Computed values

Calculations on an O atom (bonded to 2 In, 1 Ga and 1 Zn; 3.99 Å from the defect) at interstitial H (charge +1; as a hydroxyl; nearest metals In at 2.5 Å, In at 2.7 Å, In at 2.7 Å, Ga at 2.7 Å and Ga at 2.8 Å) in a-InGaZnO₄ with LAK on r2SCAN geometries (remark: such values missed their lab check; a learned potential made the glass) yield a quadrupole coupling C_Q of ¹⁷O of -2.50 MHz.